Computed values

Zr7N8(001) [Cmcm] by r²SCAN => E_vac − EF 3.63 eV